DFT results

At the r2SCAN+rVV10 level, Cr8Ru (I4/mmm) shows a degree of elongation of the equilibrium particle shape of 1.02, an equilibrium crystal shape (ECS) flatness of 1, a mean surface energy of the equilibrium morphology of 2.89 J/m² and a formation energy of a 5 nm nanoparticle of 0.340 eV per atom. According to r²SCAN, Y2S3 (Fddd, orthorhombic) has a degree of elongation of the equilibrium particle shape of 1.04, an equilibrium crystal shape (ECS) flatness of 1.05, an area fraction of the dominant facet family in the Wulff shape of 48 %, a mean surface energy of the equilibrium morphology of 0.581 J/m², a formation energy of a 5 nm nanoparticle of -2.262 eV per atom and a degree of sphericity of the equilibrium crystal habit of 0.86. At the r2SCAN+rVV10 level, La5PS4 (I4/mmm, tetragonal) shows a degree of elongation of the equilibrium particle shape of 1, an equilibrium crystal shape (ECS) flatness of 1.074, a mean surface energy of the equilibrium morphology of 0.81 J/m², a formation energy of a 5 nm nanoparticle of -2.163 eV per atom and a degree of sphericity of the equilibrium crystal habit of 0.81. At the r2SCAN+rVV10 level, MnPt2Al4 (R-3m) shows a degree of elongation of the equilibrium particle shape of 1.01, an equilibrium crystal shape (ECS) flatness of 1, an area fraction of the dominant facet family in the Wulff shape of 42 %, a mean surface energy of the equilibrium morphology of 1.672 J/m², a formation energy of a 5 nm nanoparticle of -0.658 eV per atom and a degree of sphericity of the equilibrium crystal habit of 0.93. At the r2SCAN+rVV10 level, CdHg2Te2Se (Cmc2_1, orthorhombic) shows a degree of elongation of the equilibrium particle shape of 1.49, an equilibrium crystal shape (ECS) flatness of 1.14, an area fraction of the dominant facet family in the Wulff shape of 40 %, a mean surface energy of the equilibrium morphology of 0.295 J/m², a formation energy of a 5 nm nanoparticle of -0.233 eV per atom and a degree of sphericity of the equilibrium crystal habit of 0.90. According to r²SCAN, IrNa4O4 (I4/m, tetragonal) has a degree of elongation of the equilibrium particle shape of 1, an equilibrium crystal shape (ECS) flatness of 1.4, an area fraction of the dominant facet family in the Wulff shape of 46 %, a mean surface energy of the equilibrium morphology of 0.61 J/m², a formation energy of a 5 nm nanoparticle of -1.371 eV per atom and a degree of sphericity of the equilibrium crystal habit of 0.892. According to r²SCAN, Zr3HfO (Pm-3m, cubic) has a degree of elongation of the equilibrium particle shape of 1, an equilibrium crystal shape (ECS) flatness of 1, an area fraction of the dominant facet family in the Wulff shape of 47 %, a mean surface energy of the equilibrium morphology of 1.787 J/m², a formation energy of a 5 nm nanoparticle of -0.916 eV per atom and a degree of sphericity of the equilibrium crystal habit of 0.94. At the r²SCAN level, ordered Ta0.75Nb0.25C (Cmmm, orthorhombic) shows a degree of elongation of the equilibrium particle shape of 1, an equilibrium crystal shape (ECS) flatness of 1.038, a mean surface energy of the equilibrium morphology of 1.65 J/m², a formation energy of a 5 nm nanoparticle of -0.507 eV per atom and a degree of sphericity of the equilibrium crystal habit of 0.81. At the r²SCAN level, MnSc2O4 (Fd-3m) shows a degree of elongation of the equilibrium particle shape of 1, an equilibrium crystal shape (ECS) flatness of 1, a mean surface energy of the equilibrium morphology of 1.41 J/m², a formation energy of a 5 nm nanoparticle of -3.149 eV per atom and a degree of sphericity of the equilibrium crystal habit of 0.93. At the r²SCAN level, CoSc3C4 (Immm, orthorhombic) shows a degree of elongation of the equilibrium particle shape of 1.01, an equilibrium crystal shape (ECS) flatness of 1.21, a mean surface energy of the equilibrium morphology of 1.73 J/m², a formation energy of a 5 nm nanoparticle of -0.374 eV per atom and a degree of sphericity of the equilibrium crystal habit of 0.88. According to r2SCAN+rVV10, YLa5S8 (I-4, tetragonal) has a degree of elongation of the equilibrium particle shape of 1, an equilibrium crystal shape (ECS) flatness of 1.032, a mean surface energy of the equilibrium morphology of 0.87 J/m², a formation energy of a 5 nm nanoparticle of -2.309 eV per atom and a degree of sphericity of the equilibrium crystal habit of 0.97. According to r²SCAN, CuTcZr2 (Fm-3m, cubic) has a degree of elongation of the equilibrium particle shape of 1, an equilibrium crystal shape (ECS) flatness of 1, an area fraction of the dominant facet family in the Wulff shape of 47 %, a mean surface energy of the equilibrium morphology of 1.939 J/m², a formation energy of a 5 nm nanoparticle of -0.027 eV per atom and a degree of sphericity of the equilibrium crystal habit of 0.96. According to r2SCAN+rVV10, Sn2NiLa (Cmcm, orthorhombic) has a degree of elongation of the equilibrium particle shape of 1.17, an equilibrium crystal shape (ECS) flatness of 1.003, an area fraction of the dominant facet family in the Wulff shape of 43 %, a mean surface energy of the equilibrium morphology of 1.14 J/m², a formation energy of a 5 nm nanoparticle of -0.521 eV per atom and a degree of sphericity of the equilibrium crystal habit of 0.95. According to r²SCAN, Mg3TeO6 (R-3, rhombohedral) has a degree of elongation of the equilibrium particle shape of 1.019, an equilibrium crystal shape (ECS) flatness of 1, an area fraction of the dominant facet family in the Wulff shape of 44 %, a mean surface energy of the equilibrium morphology of 1.39 J/m², a formation energy of a 5 nm nanoparticle of -2.245 eV per atom and a degree of sphericity of the equilibrium crystal habit of 0.94. At the r²SCAN level, ZrSi2-type HfSi2 shows a degree of elongation of the equilibrium particle shape of 1.02, an equilibrium crystal shape (ECS) flatness of 1.192, an area fraction of the dominant facet family in the Wulff shape of 28 %, a mean surface energy of the equilibrium morphology of 1.57 J/m², a formation energy of a 5 nm nanoparticle of -0.360 eV per atom and a degree of sphericity of the equilibrium crystal habit of 0.95. At the r²SCAN level, TiFe5 (Cmmm) shows a degree of elongation of the equilibrium particle shape of 1.01, an equilibrium crystal shape (ECS) flatness of 1.001, an area fraction of the dominant facet family in the Wulff shape of 27 %, a mean surface energy of the equilibrium morphology of 2.41 J/m², a formation energy of a 5 nm nanoparticle of 0.149 eV per atom and a degree of sphericity of the equilibrium crystal habit of 0.97. At the r²SCAN level, AlCuTe2 (I-42d, tetragonal) shows a degree of elongation of the equilibrium particle shape of 1.22, an equilibrium crystal shape (ECS) flatness of 1, an area fraction of the dominant facet family in the Wulff shape of 41 %, a mean surface energy of the equilibrium morphology of 0.42 J/m², a formation energy of a 5 nm nanoparticle of -0.330 eV per atom and a degree of sphericity of the equilibrium crystal habit of 0.92. According to r²SCAN, Mo4W3Ta2 (P-3m1, trigonal) has a degree of elongation of the equilibrium particle shape of 1.02, an equilibrium crystal shape (ECS) flatness of 1, an area fraction of the dominant facet family in the Wulff shape of 37 %, a mean surface energy of the equilibrium morphology of 3.32 J/m², a formation energy of a 5 nm nanoparticle of 0.291 eV per atom and a degree of sphericity of the equilibrium crystal habit of 0.95. At the r2SCAN+rVV10 level, HfSc4N4 (R-3m, rhombohedral) shows a degree of elongation of the equilibrium particle shape of 1, an equilibrium crystal shape (ECS) flatness of 1.148, an area fraction of the dominant facet family in the Wulff shape of 77 %, a mean surface energy of the equilibrium morphology of 1.67 J/m² and a formation energy of a 5 nm nanoparticle of -1.787 eV per atom. At the r²SCAN level, IrBa3O5 (Immm, orthorhombic) shows a degree of elongation of the equilibrium particle shape of 1.056, an equilibrium crystal shape (ECS) flatness of 1.1, an area fraction of the dominant facet family in the Wulff shape of 30 %, a mean surface energy of the equilibrium morphology of 0.78 J/m², a formation energy of a 5 nm nanoparticle of -2.169 eV per atom and a degree of sphericity of the equilibrium crystal habit of 0.93. According to r2SCAN+rVV10, CaSi2O5 (P-1) has a degree of elongation of the equilibrium particle shape of 1.12, an equilibrium crystal shape (ECS) flatness of 1.158, an area fraction of the dominant facet family in the Wulff shape of 21 %, a mean surface energy of the equilibrium morphology of 1.34 J/m², a formation energy of a 5 nm nanoparticle of -3.071 eV per atom and a degree of sphericity of the equilibrium crystal habit of 0.91. At the r2SCAN+rVV10 level, Zr2PSe2 (R-3m, rhombohedral) shows a degree of elongation of the equilibrium particle shape of 1, an equilibrium crystal shape (ECS) flatness of 4.48, an area fraction of the dominant facet family in the Wulff shape of 66 %, a mean surface energy of the equilibrium morphology of 0.41 J/m², a formation energy of a 5 nm nanoparticle of -1.461 eV per atom and a degree of sphericity of the equilibrium crystal habit of 0.65. According to r²SCAN, AlNbIr2 (P4/mmm, tetragonal) has a degree of elongation of the equilibrium particle shape of 1, an equilibrium crystal shape (ECS) flatness of 1.07, a mean surface energy of the equilibrium morphology of 2.66 J/m², a formation energy of a 5 nm nanoparticle of -0.569 eV per atom and a degree of sphericity of the equilibrium crystal habit of 0.96. According to r²SCAN, ReNb7 (I4/mmm, tetragonal) has a degree of elongation of the equilibrium particle shape of 1, an equilibrium crystal shape (ECS) flatness of 1.03, a mean surface energy of the equilibrium morphology of 2.51 J/m², a formation energy of a 5 nm nanoparticle of 0.229 eV per atom, a degree of sphericity of the equilibrium crystal habit of 0.95 and a proportion of the equilibrium crystal habit covered by {001} faces of 1.7 %.